Relaxed structures from a DFT study of a Ge vacancy near the interface of SiO2 on relaxed Si0.25Ge0.75(001)

They can include metastable forms and reference structures, such as a clean host or a free molecule. Learned potentials proposed many of the starting structures, and made any amorphous part.

A periodic cell (Ge139H8O144Si132, charge -3, net moment 1 μB), relaxed in HSE06:
423
Lattice="11.2212 11.2212 0 -11.2212 11.2212 0 0.0683 0.5976 30.4881" pbc="T T T"
O -0.713 5.551 0.057
O -0.619 16.773 0.103
O -0.09 11.512 0.377
O -0.114 0.499 0.504
Ge 1.761 7.349 0.495
O -5.917 9.335 0.513
O 5.385 9.282 0.455
O 3.576 11.103 0.46
O -7.669 11.213 0.461
Ge 6.667 12.385 0.514
Ge 1.678 18.672 0.527
Ge -4.558 12.426 0.559
Si 4.752 4.907 0.731
Si -4.558 6.389 0.742
Si 4.788 16.045 0.731
Si -4.524 17.602 0.731
Si 0.972 12.67 0.822
Si -1.604 4.477 0.908
Si -1.125 10.327 0.855
Si 10.101 10.483 0.873
Si -1.575 15.722 0.898
Si 0.938 1.685 0.979
Si 5.863 8.341 1.724
Si -5.346 8.382 1.726
Si 2.75 11.555 1.838
Ge 0.103 8.55 1.935
Si -8.464 11.712 1.851
Ge -5.587 14.218 1.939
Ge 5.66 14.151 1.936
Ge 2.903 17.035 1.89
Ge 2.73 5.548 1.958
Ge -2.877 11.386 2.037
Ge 0.115 19.934 1.976
Ge 8.312 11.415 2.073
Ge -0.166 14.244 2.101
Ge -2.915 5.782 2.323
Ge -2.894 16.984 2.327
Ge -0.128 3.307 2.36
Ge 4.218 7.168 3.166
Ge -6.923 7.267 3.294
Ge -4.146 9.79 3.341
Ge 7.036 9.786 3.318
Ge 1.58 9.948 3.292
Ge -9.624 10.096 3.326
Ge 4.159 12.812 3.325
Ge 1.453 15.614 3.334
Ge -7.138 12.99 3.395
Ge -1.352 18.522 3.41
Ge -1.531 1.655 3.481
Ge -1.216 7.098 3.484
Ge -1.512 12.803 3.515
Ge -4.204 15.425 3.591
Ge 7.037 15.403 3.57
Ge 0.317 5.183 4.388
Ge -5.661 11.351 4.638
Ge 0.031 0.203 4.744
Si 2.61 3.261 4.692
Si 2.912 8.524 4.712
Si -8.303 8.65 4.74
Ge 0.05 11.318 4.713
Ge 5.567 11.269 4.679
Ge 5.531 5.753 4.76
Si -2.673 8.529 4.78
Si 8.474 8.611 4.837
Si 2.825 14.213 4.762
Ge 0.031 17.016 4.765
Ge 5.581 16.955 4.773
Si 8.412 14.127 5.012
Si -2.781 14.157 4.981
Ge 1.42 7.018 5.928
Ge 1.491 1.643 6.106
Si -1.301 4.333 6.106
Si 4.155 4.326 6.139
Ge -4.127 7.143 6.12
Si -1.345 9.931 6.138
Si 4.202 9.915 6.114
Si -6.969 9.991 6.139
Si 9.868 10 6.144
Ge 1.432 12.784 6.117
Ge -4.174 18.366 6.121
Ge 1.48 18.455 6.11
Ge -4.224 12.69 6.171
Ge 6.963 12.674 6.179
Si -1.358 15.598 6.187
Si 4.181 15.579 6.158
Ge -2.705 5.715 7.509
Ge 2.828 5.766 7.514
Ge 0.074 8.491 7.451
Ge -5.569 8.583 7.503
Ge 5.625 8.576 7.523
Ge -2.737 11.315 7.54
Ge 2.847 11.337 7.522
Ge -8.381 11.373 7.525
Ge -5.626 14.185 7.522
Ge 0.034 14.191 7.55
Ge 5.581 14.165 7.545
Ge 2.827 16.991 7.548
Ge 0.025 19.825 7.547
Ge 0.019 2.947 7.552
Ge 8.462 11.335 7.571
Ge -2.767 16.975 7.566
Ge 1.446 9.908 8.943
Ge 7.08 15.537 8.941
Ge 1.447 4.344 8.959
Ge -6.984 7.194 8.951
Ge -1.374 7.176 8.952
Ge 4.209 7.177 8.95
Ge -4.151 9.936 8.97
Ge 7.053 9.932 8.977
Ge -9.752 9.96 8.99
Ge -7.012 12.797 8.981
Ge -1.38 12.779 8.967
Ge 4.191 12.779 8.992
Ge 9.843 12.783 8.987
Ge -4.162 15.53 8.974
Ge 1.446 15.569 8.985
Ge -1.392 18.414 8.984
Ge 5.629 16.958 10.34
Ge 0.006 5.722 10.367
Si -2.772 8.563 10.361
Si 2.859 8.569 10.375
Ge 0.036 11.343 10.368
Ge -5.574 11.37 10.369
Ge 5.642 11.365 10.382
Si -8.379 14.208 10.378
Si -2.74 14.175 10.375
Si 2.842 14.2 10.391
Si 8.471 14.173 10.376
Ge -5.61 16.964 10.352
Ge -0.002 16.953 10.382
Si -2.791 19.796 10.388
Si 2.863 19.788 10.383
Ge 0.027 22.578 10.402
Ge 1.451 7.138 11.736
Ge -4.185 7.168 11.744
Si -1.407 9.947 11.708
Si -6.971 9.955 11.729
Si 4.24 9.951 11.733
Si -7.007 15.579 11.744
Si 4.224 15.58 11.74
Ge 1.458 18.359 11.746
Si -1.411 21.169 11.727
Si -1.392 4.322 11.753
Ge -9.758 12.822 11.779
Ge -4.136 12.804 11.771
Ge 1.454 12.81 11.776
Ge 7.082 12.805 11.777
Si -1.391 15.539 11.762
Ge -4.198 18.385 11.758
Ge -2.789 5.715 13.127
Ge -0.034 8.536 13.067
Ge -8.307 11.374 13.128
Ge 2.913 11.374 13.131
Ge -5.565 14.267 13.142
Ge 5.657 14.267 13.146
Ge -2.794 16.932 13.132
Ge -0.037 19.752 13.077
Ge 0.021 3.001 13.203
Ge 2.83 5.705 13.191
Ge -5.629 8.565 13.169
Ge 5.585 8.566 13.178
Ge -2.728 11.348 13.161
Ge 8.489 11.35 13.174
Ge 0.023 14.217 13.206
Ge 2.836 16.92 13.191
Ge 1.399 9.949 14.402
Ge 1.4 21.17 14.401
Ge -1.384 7.089 14.536
Ge -1.386 18.302 14.543
Ge 4.13 7.19 14.625
Ge -4.127 9.909 14.562
Ge 7.091 9.904 14.572
Ge -6.88 12.818 14.562
Ge -1.378 12.806 14.62
Ge 4.342 12.818 14.564
Ge 9.846 12.811 14.624
Ge 4.135 18.412 14.619
Ge 1.449 4.334 14.713
Ge 1.455 15.55 14.714
Ge -4.221 15.669 14.668
Ge 7.005 15.674 14.664
Si -2.708 8.521 15.927
Si 2.655 8.597 15.92
Ge 0.101 11.34 15.935
Si -2.711 19.733 15.937
Si 2.656 19.815 15.915
Ge 0.1 22.558 15.935
Ge -5.459 11.36 15.981
Ge 5.765 11.36 15.987
Si -8.328 14.087 16.029
Si 2.897 14.087 16.031
Si -2.795 14.226 15.977
Si 8.431 14.234 15.977
Ge 0.014 5.815 16.121
Ge 5.569 5.923 16.129
Ge 0.017 17.028 16.121
Ge 5.571 17.144 16.123
Ge -7.448 10.371 17.021
Ge 3.773 10.374 17.025
Si -0.905 9.516 17.097
Si -9.167 12.083 17.115
Si 2.055 12.087 17.114
Si -0.907 20.733 17.099
Si 0.822 19.047 17.249
Si 0.821 7.831 17.254
Si -4.011 12.771 17.336
Si 7.221 12.774 17.334
Si -4.159 7.386 17.418
Si 7.063 7.375 17.437
Si -6.953 15.518 17.361
Si 4.275 15.516 17.36
Ge -1.316 4.205 17.478
Ge -1.312 15.412 17.472
H -0.3 3.167 17.979
H -0.298 14.371 17.969
O -2.818 12.141 18.311
O 8.425 12.153 18.302
O -3.468 6.284 18.386
O -3.479 17.475 18.392
O 3.307 5.078 18.488
O -4.73 8.544 18.457
O 6.511 8.527 18.492
H -7.254 10.017 18.493
H 3.967 10.019 18.498
Si -5.679 13.896 18.526
Si 5.55 13.893 18.522
O 3.312 16.291 18.489
O -1.322 9.965 18.634
O -1.328 21.182 18.635
O -9.355 12.042 18.779
O 1.865 12.054 18.778
O 1.009 7.708 18.909
O 1.011 18.919 18.904
O -6.855 12.834 18.969
O 4.371 12.833 18.962
Si -2.337 5.497 19.22
Si -2.334 16.696 19.217
Si -2.21 11.09 19.376
Si 9.018 11.098 19.373
O 0.903 16.429 19.631
O 0.914 5.229 19.665
Si -8.288 12.82 19.713
Si 2.942 12.816 19.712
Si 2.399 15.855 19.75
Si 2.404 4.637 19.755
O -1.271 6.589 19.791
O -1.275 17.801 19.776
O 2.29 3.057 19.854
Si -4.564 9.158 19.945
O 2.312 14.277 19.881
O -5.031 14.421 19.916
O 6.201 14.415 19.912
Si 0.328 6.705 19.978
Si 6.671 9.169 19.968
O -3.499 10.363 20.04
O 7.714 10.396 20.034
Si 0.325 17.906 19.96
O -3.08 4.829 20.507
O -6.001 9.708 20.486
O 5.222 9.693 20.501
O -1.256 11.84 20.475
O 9.981 11.835 20.474
O -3.06 16.02 20.511
O -4.087 8.006 20.995
O 7.18 8.057 21.048
Si -4.513 15.488 20.986
Si 6.695 15.497 20.979
O 3.022 5.137 21.148
O 2.982 16.394 21.143
O -5.607 16.676 21.068
O 5.573 16.659 21.053
O -8.031 12.242 21.184
O 3.203 12.217 21.174
O 3.991 7.524 21.315
O 3.99 18.766 21.301
O 0.666 7.154 21.488
O 0.67 18.338 21.474
Si 4.246 5.985 21.726
Si -6.778 9.029 21.743
Si 4.221 17.224 21.715
Si 4.433 9.013 21.751
Si -0.652 11.488 21.947
Si 10.574 11.481 21.949
O 3.135 9.848 22.204
O -8.066 9.869 22.213
O -1.139 9.973 22.185
O -10.258 11.481 22.197
O 0.96 11.486 22.174
O -1.137 21.187 22.184
Si -8.648 11.38 22.389
Si 2.565 11.364 22.373
O -4.394 14.717 22.386
O 6.832 14.731 22.379
Si -4.279 8.004 22.605
Si 6.954 8.058 22.653
O -5.651 8.838 22.917
O 5.546 8.836 22.94
O -1.301 12.484 23.033
O 9.911 12.475 23.029
Si 0.512 6.904 23.074
Si 0.495 18.097 23.056
O -4.359 6.499 23.166
O -4.294 17.763 23.187
O 4.224 5.803 23.33
O -3.036 8.652 23.345
O 4.19 17.06 23.32
O -0.226 5.505 23.384
O 8.138 8.787 23.432
O -0.183 16.673 23.392
Si -1.534 9.152 23.503
Si -1.532 20.385 23.515
O -0.428 8.026 23.732
O -0.522 19.166 23.676
O 1.94 6.964 23.804
O -8.111 11.907 23.821
O 3.095 11.889 23.807
O 1.909 18.233 23.812
Si -4.654 14.296 23.916
Si 6.558 14.289 23.9
O 5.191 13.456 24.049
O -6.031 13.487 24.099
O -3.503 13.247 24.334
Si 9.322 13.193 24.35
O 7.714 13.253 24.327
O -1.361 3.468 24.362
Si -1.895 13.183 24.364
O -1.359 14.679 24.403
Si 3.214 6.279 24.509
Si 3.192 17.547 24.502
Si -1.1 5.012 24.654
Si -4.071 5.941 24.665
Si -1.069 16.22 24.669
Si -4.028 17.176 24.678
O -2.472 5.847 24.821
O -1.583 10.072 24.788
O -4.633 15.673 24.784
O 6.547 15.657 24.784
O -2.429 17.074 24.844
O -1.395 21.284 24.807
Si -7.136 12.626 24.907
Si 4.08 12.622 24.873
O 2.796 4.997 25.377
O 3.944 7.373 25.436
O 2.79 16.262 25.37
O 3.925 18.64 25.431
O -4.715 7.008 25.708
O 6.538 7.016 25.719
O -1.447 12.43 25.72
O 9.761 12.446 25.712
O -8.036 13.664 25.742
O 3.193 13.695 25.676
O 4.754 11.604 25.948
O -0.27 5.18 26.012
Si -1.022 10.901 26.016
Si 10.268 10.951 26.04
O -6.448 11.598 25.966
O -0.227 16.397 26.022
O 0.592 10.785 26.097
O 0.657 22.166 26.185
Si -6.047 7.616 26.447
Si 5.189 7.603 26.447
Si 3.219 15.118 26.42
Si 3.227 3.883 26.461
O 5.197 9.175 26.846
O -6.009 9.18 26.879
O -6.54 15.43 27.069
O 4.656 15.43 27.071
Si 4.493 10.6 27.219
O 2.884 10.469 27.337
Si -6.697 10.614 27.255
O -1.657 10.289 27.364
O 9.626 10.31 27.373
O -8.302 10.48 27.4
Si 1.401 11.053 27.483
Si -0.502 5.108 27.609
Si -9.761 11.109 27.588
O 2.195 15.076 27.638
Si -0.471 16.351 27.615
O 2.227 3.87 27.698
O 5.014 6.724 27.784
O 1.298 12.634 27.752
O 4.98 17.945 27.776
O -2.015 5.587 27.941
O -1.976 16.848 27.945
O -9.82 12.654 27.996
O -0.266 3.578 28.128
O -0.262 14.831 28.17
Si -5.958 16.398 28.228
Si 5.234 16.402 28.225
O 0.574 6.114 28.27
O -4.388 16.017 28.303
O 6.792 16.007 28.322
O 0.587 17.391 28.271
Si 1.175 14.099 28.397
Si 1.187 2.945 28.502
Si -0.922 9.753 28.71
O 0.622 10.272 28.655
O -6.173 11.188 28.688
O 5.019 11.162 28.654
Si -0.891 21.024 28.744
O 0.672 21.472 28.705
O -0.857 8.162 28.854
O -0.88 19.431 28.944
Si -3.159 5.444 29.078
Si -3.134 16.686 29.065
Si 0.193 7.087 29.532
Si 0.191 18.341 29.536
O -3.717 6.838 29.736
O -6.659 16.193 29.651
O 4.51 16.208 29.651
O -3.661 18.081 29.728
H -3.812 13.547 29.781
H 7.42 13.525 29.751
O -1.727 10.387 29.944
O 9.553 10.524 29.944
O 1.563 14.013 29.947
O 1.472 3.024 30.073
O -2.584 4.47 30.245
O -2.533 15.719 30.233
H 2.659 9.063 30.327
Si 5.096 11.322 30.304
Si -6.143 11.386 30.34
H 2.766 20.257 30.446

A periodic cell (Ge139H8O144Si132, charge -4), relaxed in HSE06:
423
Lattice="11.2212 11.2212 0 -11.2212 11.2212 0 0.0683 0.5976 30.4881" pbc="T T T"
O -0.677 5.559 0.086
O -0.66 16.782 0.107
O -0.091 11.541 0.35
O -0.083 0.324 0.376
Ge 1.676 7.417 0.544
O -5.842 9.285 0.468
O 5.386 9.287 0.461
O -7.641 11.112 0.463
O 3.584 11.119 0.454
Ge -4.539 12.397 0.533
Ge 6.681 12.394 0.526
Ge 1.675 18.639 0.531
Si 4.792 4.839 0.747
Si -4.537 17.609 0.749
Si 0.966 1.498 0.845
Si -4.514 6.375 0.782
Si 0.979 12.687 0.824
Si 4.816 16.045 0.753
Si -1.583 4.5 0.929
Si -1.113 10.357 0.857
Si 10.086 10.385 0.859
Si -1.583 15.711 0.917
Si -5.323 8.373 1.742
Si 5.866 8.357 1.742
Si -8.456 11.608 1.838
Si 2.75 11.567 1.84
Ge 2.912 5.803 1.928
Ge 2.917 17.025 1.904
Ge 0.104 8.645 2.021
Ge -2.865 11.401 2.048
Ge -5.556 14.165 1.95
Ge 5.674 14.153 1.962
Ge 0.095 19.869 1.992
Ge -0.131 3.081 2.148
Ge 8.346 11.417 2.066
Ge -0.163 14.246 2.119
Ge -2.913 16.964 2.341
Ge -2.861 5.786 2.375
Ge -6.915 7.27 3.301
Ge 4.246 7.338 3.323
Ge -4.143 9.805 3.348
Ge 7.041 9.816 3.331
Ge -9.638 10.038 3.334
Ge 4.162 12.816 3.334
Ge 1.405 4.508 3.449
Ge 1.664 9.962 3.37
Ge -7.065 12.847 3.354
Ge 1.459 15.611 3.352
Ge -1.375 18.495 3.442
Ge -1.512 1.637 3.526
Ge -1.25 7.214 3.544
Ge -1.498 12.804 3.543
Ge -4.221 15.42 3.618
Ge 7.049 15.413 3.592
Ge -5.621 11.316 4.68
Ge 0.05 11.304 4.739
Ge 5.555 11.278 4.708
Ge 0.039 0.167 4.755
Si 2.832 3.058 4.771
Ge -5.624 5.754 4.795
Ge 5.515 5.757 4.782
Si -8.303 8.63 4.761
Si -2.691 8.614 4.838
Si 8.458 8.611 4.848
Si 2.827 14.212 4.779
Ge 0.026 17.001 4.785
Si 2.701 8.395 4.927
Si -2.755 2.973 5.037
Si -2.789 14.15 4.996
Ge 0.351 6.087 5.129
Ge 1.433 1.638 6.14
Si -1.285 4.457 6.132
Ge 7.021 7.166 6.146
Si 4.152 9.893 6.076
Ge 1.437 12.777 6.135
Ge 1.473 18.445 6.128
Si 4.082 4.463 6.23
Ge -4.116 7.164 6.151
Si -1.271 9.897 6.226
Si -6.98 9.986 6.156
Si 9.853 9.995 6.161
Ge -4.229 12.703 6.212
Ge 6.994 12.708 6.162
Si -1.368 15.594 6.208
Si 4.189 15.586 6.163
Ge 2.498 6.059 7.25
Ge 0.298 8.291 7.27
Ge -5.57 8.595 7.527
Ge 5.568 8.59 7.532
Ge -2.715 11.311 7.541
Ge 2.841 11.313 7.538
Ge -8.375 11.399 7.535
Ge -5.668 14.228 7.508
Ge 5.595 14.177 7.549
Ge 0.023 3.04 7.573
Ge -2.705 5.758 7.582
Ge 8.455 11.352 7.577
Ge 0.03 14.186 7.56
Ge -2.781 16.985 7.569
Ge 2.831 16.991 7.56
Ge 0.021 19.827 7.558
Ge 1.517 4.442 8.91
Ge 4.111 7.128 8.867
Ge -1.314 7.269 8.922
Ge 1.38 9.871 8.903
Ge -1.374 1.594 8.965
Ge -6.989 7.205 8.963
Ge 7.034 9.935 8.962
Ge -9.762 9.984 8.989
Ge -4.14 9.951 8.984
Ge -7.018 12.833 8.996
Ge -1.386 12.782 8.984
Ge 4.185 12.783 8.976
Ge -4.191 15.55 8.976
Ge 1.441 15.571 8.99
Ge 7.067 15.562 8.959
Ge -1.404 18.421 8.992
Ge -0.005 5.736 10.334
Ge 5.567 5.783 10.319
Si 2.854 8.584 10.335
Si 2.818 3.027 10.367
Si -8.363 8.588 10.382
Si -2.762 8.565 10.364
Ge 0.051 11.342 10.362
Ge -5.577 11.385 10.366
Ge 5.634 11.374 10.377
Si -2.755 14.19 10.366
Si 2.846 14.204 10.391
Si 8.47 14.192 10.375
Ge -0.007 16.962 10.383
Ge 5.619 16.972 10.36
Si -2.805 19.813 10.385
Ge 0.019 22.609 10.398
Si -1.387 4.345 11.743
Ge -4.187 7.188 11.748
Ge 1.447 7.152 11.703
Si -6.974 9.973 11.732
Si -1.41 9.964 11.705
Si 4.226 9.952 11.715
Si -7.011 15.598 11.733
Si 4.213 15.591 11.745
Ge -4.217 18.392 11.741
Ge 1.45 18.376 11.742
Si -1.417 21.186 11.716
Ge -9.757 12.846 11.774
Ge -4.141 12.818 11.773
Ge 1.447 12.819 11.773
Ge 7.078 12.816 11.765
Si -1.404 15.551 11.759
Ge -2.794 5.722 13.122
Ge -0.033 8.543 13.051
Ge -8.315 11.39 13.127
Ge 2.91 11.381 13.122
Ge -5.574 14.285 13.135
Ge 5.654 14.276 13.143
Ge -2.804 16.951 13.124
Ge -0.043 19.771 13.071
Ge 0.014 3.016 13.197
Ge 2.82 5.726 13.173
Ge -5.637 8.575 13.171
Ge 5.578 8.58 13.166
Ge -2.73 11.359 13.158
Ge 8.482 11.364 13.167
Ge 0.02 14.231 13.2
Ge 2.828 16.936 13.193
Ge 1.394 9.955 14.392
Ge 1.397 21.179 14.4
Ge -1.385 7.101 14.523
Ge -1.388 18.315 14.535
Ge 4.125 7.2 14.614
Ge -4.13 9.918 14.56
Ge 7.086 9.914 14.561
Ge -6.881 12.832 14.558
Ge -1.381 12.819 14.615
Ge 4.336 12.827 14.558
Ge 9.843 12.822 14.615
Ge 4.126 18.426 14.623
Ge 1.451 4.348 14.701
Ge 1.444 15.565 14.712
Ge -4.225 15.679 14.662
Ge 7 15.682 14.662
Si -2.71 8.526 15.922
Si 2.652 8.605 15.913
Ge 0.097 11.347 15.926
Si -2.712 19.749 15.926
Si 2.648 19.825 15.92
Ge 0.094 22.57 15.931
Ge -5.46 11.369 15.977
Ge 5.76 11.368 15.979
Si -8.332 14.101 16.024
Si 2.891 14.1 16.027
Si -2.796 14.236 15.973
Si 8.424 14.236 15.973
Ge 0.013 5.824 16.107
Ge 5.562 5.933 16.12
Ge 0.015 17.047 16.12
Ge 5.564 17.152 16.123
Ge -7.452 10.384 17.017
Ge 3.768 10.384 17.018
Si -0.906 9.521 17.09
Si -9.172 12.095 17.106
Si 2.048 12.095 17.106
Si -0.908 20.742 17.095
Si 0.819 7.835 17.247
Si -4.008 12.776 17.329
Si 7.213 12.776 17.331
Si 0.817 19.059 17.255
Si -4.159 7.388 17.414
Si 7.06 7.387 17.417
Si -6.952 15.525 17.359
Si 4.268 15.525 17.362
Ge -1.315 4.211 17.46
Ge -1.318 15.431 17.466
H -0.303 3.174 17.973
H -0.304 14.395 17.978
O -2.819 12.151 18.318
O 8.402 12.152 18.319
O -3.476 6.285 18.39
O -3.476 17.507 18.394
O 3.31 5.068 18.504
O -4.722 8.546 18.462
O 6.497 8.546 18.463
H -7.261 10.033 18.492
H 3.959 10.034 18.494
Si -5.676 13.9 18.513
Si 5.545 13.9 18.515
O 3.309 16.289 18.506
O -1.323 9.969 18.631
O -1.326 21.19 18.635
O -9.362 12.054 18.774
O 1.857 12.056 18.773
O 1.007 7.705 18.906
O 1.006 18.93 18.913
O -6.858 12.844 18.958
O 4.36 12.845 18.956
Si -2.336 5.492 19.206
Si -2.337 16.714 19.211
Si -2.207 11.094 19.372
Si 9.011 11.095 19.375
O 0.906 5.22 19.66
Si -8.287 12.819 19.706
Si 2.933 12.818 19.706
O 0.906 16.442 19.663
Si 2.397 4.63 19.761
O -1.276 6.586 19.79
Si 2.396 15.851 19.764
O -1.276 17.808 19.794
O 2.292 3.051 19.888
Si -4.554 9.16 19.946
Si 6.664 9.16 19.947
O 2.292 14.273 19.894
O -5.025 14.407 19.913
O 6.193 14.403 19.917
Si 0.323 6.699 19.968
O -3.493 10.368 20.047
O 7.723 10.37 20.048
Si 0.323 17.921 19.972
O -3.07 4.811 20.496
O -5.993 9.701 20.492
O 5.224 9.699 20.494
O -1.247 11.837 20.475
O 9.971 11.836 20.479
O -3.07 16.034 20.502
O -4.074 8.011 21.003
O 7.147 8.013 21.004
Si -4.514 15.482 20.975
Si 6.709 15.481 20.975
O 5.594 16.65 21.064
O -5.629 16.651 21.063
O 2.995 5.147 21.16
O -8.015 12.216 21.168
O 3.206 12.211 21.166
O 2.997 16.37 21.161
O 3.991 7.524 21.29
O 3.995 18.747 21.285
O 0.662 7.143 21.484
O 0.664 18.368 21.486
Si 4.233 5.986 21.715
Si -6.779 9.01 21.734
Si 4.44 9.008 21.738
Si 4.236 17.21 21.713
Si -0.641 11.481 21.942
Si 10.581 11.481 21.945
O -8.071 9.845 22.203
O 3.149 9.844 22.208
O -1.131 9.969 22.188
O -10.25 11.476 22.178
O 0.971 11.475 22.178
O -1.128 21.189 22.192
Si -8.642 11.36 22.368
Si 2.578 11.36 22.369
O -4.369 14.712 22.376
O 6.86 14.714 22.377
Si -4.274 8.007 22.609
Si 6.946 8.008 22.61
O -5.663 8.811 22.919
O 5.557 8.81 22.921
O -1.283 12.48 23.032
O 9.938 12.477 23.036
Si 0.508 6.899 23.067
Si 0.507 18.119 23.068
O -4.319 6.498 23.167
O -4.317 17.72 23.165
O 4.218 5.831 23.323
O 4.219 17.061 23.322
O -0.2 5.488 23.398
O -3.056 8.694 23.362
O 8.162 8.698 23.363
O -0.198 16.705 23.391
Si -1.539 9.153 23.504
Si -1.539 20.372 23.507
O -0.462 7.998 23.72
O -0.467 19.213 23.722
O 1.932 6.992 23.807
O -8.106 11.884 23.803
O 3.113 11.889 23.803
O 1.929 18.214 23.812
Si -4.637 14.276 23.899
Si 6.586 14.277 23.898
O 5.225 13.433 24.05
O -5.999 13.436 24.057
O -3.474 13.252 24.338
O 7.749 13.254 24.343
O -1.319 3.455 24.399
Si -1.866 13.182 24.363
Si 9.356 13.184 24.365
O -1.322 14.676 24.399
Si 3.21 6.305 24.501
Si 3.212 17.531 24.501
Si -1.073 5.005 24.671
Si -4.05 5.93 24.663
Si -1.072 16.225 24.665
Si -4.047 17.151 24.661
O -2.453 5.828 24.835
O -1.549 10.064 24.797
O -4.654 15.648 24.777
O 6.562 15.648 24.778
O -2.449 17.051 24.831
O -1.545 21.28 24.803
Si -7.12 12.608 24.874
Si 4.105 12.607 24.871
O 2.803 5.016 25.363
O 3.938 7.391 25.442
O 2.813 16.24 25.363
O 3.936 18.619 25.442
O -4.698 6.994 25.706
O 6.526 6.995 25.704
O -1.416 12.428 25.718
O 9.806 12.427 25.719
O -8.003 13.68 25.681
O 3.231 13.683 25.684
O 4.771 11.583 25.947
O -0.248 5.191 26.031
Si -0.992 10.9 26.021
Si 10.231 10.9 26.023
O -6.456 11.588 25.954
O -0.241 16.416 26.023
O 0.621 10.78 26.11
O 0.622 22.002 26.119
Si 3.235 3.884 26.424
Si -6.03 7.601 26.447
Si 5.193 7.597 26.446
Si 3.242 15.108 26.425
O -5.997 9.169 26.86
O 5.225 9.165 26.857
O -6.551 15.427 27.077
O 4.673 15.432 27.086
Si -6.704 10.593 27.234
Si 4.519 10.591 27.228
O -1.629 10.294 27.371
O 9.593 10.295 27.375
O -8.312 10.442 27.361
O 2.91 10.442 27.35
Si -9.791 11.037 27.508
Si 1.431 11.036 27.499
O 2.204 3.836 27.633
Si -0.483 5.099 27.625
O 2.205 15.063 27.629
Si -0.481 16.318 27.614
O 5.016 6.715 27.783
O -9.888 12.611 27.793
O 1.341 12.613 27.777
O 5.01 17.944 27.785
O -1.989 5.586 27.969
O -1.987 16.806 27.957
O -0.266 3.563 28.135
O -0.263 14.784 28.126
Si -5.967 16.392 28.237
Si 5.255 16.401 28.242
O 0.599 6.097 28.297
O -4.404 15.991 28.328
O 6.816 16.005 28.34
O 0.592 17.323 28.296
Si 1.182 2.87 28.405
Si 1.185 14.089 28.394
Si -0.902 9.751 28.719
O 0.649 10.249 28.666
O -6.183 11.163 28.666
O 5.041 11.163 28.658
Si -0.906 20.978 28.724
O 0.649 21.464 28.674
O -0.842 8.156 28.851
O -0.854 19.383 28.873
Si -3.14 5.444 29.101
Si -3.141 16.657 29.085
Si 0.201 7.087 29.536
Si 0.192 18.306 29.534
H -3.81 13.526 29.748
O -6.683 16.2 29.66
O 4.536 16.214 29.667
O -3.682 18.05 29.742
O -3.69 6.837 29.759
H 7.422 13.534 29.753
O 1.555 14.047 29.947
O 1.555 2.828 29.957
O -1.707 10.381 29.951
O 9.512 10.398 29.952
O -2.556 4.479 30.274
Si -6.113 11.336 30.321
Si 5.106 11.332 30.314
O -2.541 15.694 30.254
H 2.729 9.016 30.421
H 2.736 20.247 30.443
